r2SCAN on HSE06 geometries predicts that the Li$_{\mathrm{i}}$–Fe$_{\mathrm{Ga}}$ complex in hexagonal gallium mononitride (charge +1, spin 5/2, about Cs symmetry, nucleus: Ga with 4 N at 1.94 to 1.95 Å, 3.19 Å from the atom with the most spin, mean of 2 alike, the lower in isotropic coupling's size of 2 such) (remark: the isotropic part lacks core polarization; in a test radical the isotropic part was over 25% off the all-electron value) has an isotropic ⁶⁹Ga hyperfine coupling a of 7.10 MHz and an axial ⁶⁹Ga hyperfine coupling b (A∥ = a + 2b) of 1.08 MHz.